- Na3SI [Pm-3m]: PBE Voigt–Reuss–Hill shear modulus 11.35 GPa, E_VRH 28.34 GPa, elastic stiffness c11 43.26 GPa, elastic stiffness c12 6.61 GPa, elastic stiffness c44 8.15 GPa